Simulation summary

| Crystal | System | Method | Remark | Work function of the uncoated surface [eV] |
|---|---|---|---|---|
| pristine Ir(111) | ordered monolayer of the phosphonic acid C12H27O3P (R-PO(OH)2 → RPO3H* + ½ H2, R = dodecyl), Γ = 3.93 molecules nm⁻², 1/cell | optB88-vdW on rev-vdW-DF2 geometries | not checked against measurements; noisy by about 0.05 eV | 5.77 |